[r2SCAN ΔSCF] alpha-quartz SiO2 (P3221), F on O's site next to Hf on Si's site, charge -1, atom: F with 1 Hf at 1.97 Å and 1 O at 2.54 Å, part of the defect (remark: such values missed their lab check, which had only other elements): F 1s core-level binding energy shift relative to substitutional F on the O site in charge state +1 = -7.45 eV, initial-state component of the F 1s XPS chemical shift, referenced to fluorine substituting for oxygen in the +1 charge state = -6.69 eV, core-hole screening contribution to the F 1s binding-energy shift with respect to substitutional F_O with charge +1 = -0.76 eV